Computed values

When the Arᵢ defect in FeSi-type RuSi (space group P2₁3) is calculated with r²SCAN (remark: this charge state isn't settled), the net atomic charge of Ar from Bader analysis, defect charge state 0 is -0.28 e.